First-principles data

Compound & Method & Remark & Result \\
\hline
reaction of adsorbed cyclo[C(CHCH)CHCHCHCHCH] with adsorbed O to adsorbed cyclo[C(CHCH)CCHCHCHCH] and OH on Ru(10$\bar{1}$5) & harmonic transition-state theory on optB88-vdW//rev-vdW-DF2 & the same calculation in rev-vdW-DF2 missed its lab check on barriers & log10 of the forward rate constant in s⁻¹ at 200 °C, per site at unit coverages -3.6; log10 of the forward rate constant in s⁻¹ at 300 °C, per site at unit coverages -0.6; log10 of the forward rate constant in s⁻¹ at 400 °C, per site at unit coverages 1.5; log10 of the reverse rate constant in s⁻¹ at 300 °C, per site at unit coverages 1.8 \\
bond scission of adsorbed MoF$_2$ that gives MoF* and F* on molybdenum (110) & harmonic transition-state theory on rev-vdW-DF2 & this method missed its lab check on barriers & log10 k$_{fwd}$ (s⁻¹) at 200 °C 4.0; log10 k$_{fwd}$ (s⁻¹) at 300 °C 5.7; log10 k$_{fwd}$ (s⁻¹) at 400 °C 6.9; log10 of the reverse rate constant in s⁻¹ at 300 °C, per site at unit coverages 7.3 \\